Computed values

Compound, System, Theory, Remark, Result
solid Hf(C5H5)2(Me)Cl, "molecular crystal, space group P21/c, 4 formula units per primitive cell, hypothetical packing copied from the Zr analogue, an ordered model of a disordered crystal", rev-vdW-DF2, -, average Hf–Cl bond length 2.427 angstrom; average Hf–C bond length 2.480 angstrom; closest intermolecular H···H contact 2.13 angstrom; nearest C–H distance between neighboring molecules 2.70 angstrom; nearest Cl–H distance between neighboring molecules 2.89 angstrom
solid Hf(hmds)2Cl2, "molecular crystal, space group P212121, 4 formula units per primitive cell, hypothetical packing copied from the Ti analogue", rev-vdW-DF2, "the real compound may be bridged, and far less volatile", average Hf–Cl bond length 2.360 angstrom; average Hf–N bond length 2.019 angstrom; nearest Cl–H distance between neighboring molecules 2.84 angstrom; nearest C–H distance between neighboring molecules 2.79 angstrom; closest intermolecular H···H contact 2.26 angstrom